Computed values

| Crystal | Symmetry | Case | Method | Remark | ΔE_sub [eV] |
|---|---|---|---|---|---|
| MoWS₂Se₂ | P3m1 | As_Se (next to 3 Mo), substituted fraction x = 1/8 | DFT-LDA | doubtful: it includes the strain energy of another functional's geometry | 1.35 |
| gallium nitride (GaN) | Cmc2₁ | Sn_Ga, -1.2% (112̄0) epitaxial strain, dopant fraction 1/16 | DFT (PBEsol) | - | 3.21 |
| antimony sulfoiodide (SbSI) | Pnma | Te_I, substituted fraction x = 1/8 | DFT-LDA | doubtful: it includes the strain energy of another functional's geometry | 1.89 |
| zinc selenide (ZnSe) | - | Li_Zn, substituted fraction x = 1/16 | MACE-MPA-0 (machine-learned potential) | - | -0.55 |
| MoVS₄ | P6̄m2 | Sb_Mo, substituted fraction x = 1/4 | SevenNet-0 (machine-learned potential) | doubtful: it includes the strain energy of another functional's geometry | 3.48 |
| InGa₃AlSb₅ | Cm | Si_Sb (next to 1 Ga and 3 In), substituted fraction x = 1/15 | SevenNet-l3i5 (machine-learned potential) | - | 0.47 |
| WSeTe | - | In substituting for W in a sheet, 1 in 12 | MACE-MPA-0+D3(BJ) (machine-learned potential) | - | 1.46 |
| Hf₃S₅Se | P3m1 | Cl_S (site 1 of 5), substituted fraction x = 1/20 | PET-OMat-S+D3(BJ) (machine-learned potential) | - | -0.36 |
| B2 NiGa | - | Cu_Ni, substituted fraction x = 1/16 | revPBE | doubtful: it includes the strain energy of another functional's geometry | 0.68 |
| cubic perovskite potassium zinc fluoride | - | Ag_Zn, substituted fraction x = 1/8 | MACE-MPA-0 (machine-learned potential) | - | 3.77 |
| NbRu2Al | Fm-3m | Ta substituting for Nb, 1 in 8 | DFT (PBEsol) | - | -0.28 |
| PtNiCuAl3 | R3m | Fe substituting for Ni, 1 in 4 | MACE-MPA-0 (machine-learned potential) | - | 0.39 |
| Ga5BP6 | P3m1 | S substituting for P (site 3 of 6), 1 in 18 | DFT (PBEsol) | - | 0.40 |
| Si₂GeN₄ | P2₁/m | C_N (site 2 of 4), substituted fraction x = 1/16 | SevenNet-0 (machine-learned potential) | - | 3.25 |
| TiSnS₄ | Imma | Sb_Sn, substituted fraction x = 1/6 | DFT (PBE) | doubtful: it includes the strain energy of another functional's geometry | 0.46 |
| silver copper sulfide (AgCuS) | Cmcm | Cd_Cu, substituted fraction x = 1/8 | LAK | doubtful: it includes the strain energy of another functional's geometry | 0.90 |